Calculated properties

Q: What does BEEF-vdW give for RhIrCu4 [P4/mmm]?
A: The electronic DOS in a window of about ±0.2 eV centered on the Fermi energy is 1.034 states/eV per atom.

Task: estimate the LDA result for Ba2CuO3 [Immm] (-1% uniaxial strain along [001]).
Answer: electronic DOS in a window of about ±0.2 eV centered on the Fermi energy 0.118 states/eV per atom